DFT results

According to PET-OMat-S (machine-learned potential), CdZnPbBeS$_4$ [I$\bar{4}$] has a heat of formation of -0.67 eV atom⁻¹.
According to PET-OMat-S (machine-learned potential), Y2PdAg [Amm2] has a heat of formation of -0.62 eV atom⁻¹.